Simulation summary

crystal	space group	case	method	change in volume [%]
rhombohedral CCl2Lu2	No. 166	at p = 2 GPa	HSE06+D3	-5.138
rhombohedral Fe7Nb6	No. 166	at p = 2 GPa	GGA-PBEsol	-0.961
tetragonal Au4Bi4Cu	No. 121	at p = 4 GPa	r²SCAN	-4.209
hexagonal MoNi5	No. 189	at p = 20 GPa	r²SCAN	-6.739
tetragonal Al3Ru2	No. 139	at p = 5 GPa	r²SCAN	-2.396
tetragonal OSr2Te	No. 129	at p = 6 GPa	HSE	-9.769
tetragonal CoCuO4	No. 109	at p = 16 GPa	GGA-PBEsol	-6.419
tetragonal Cd2O6Sn3Zn	No. 99	at p = 4 GPa	rev-vdW-DF2	-10.82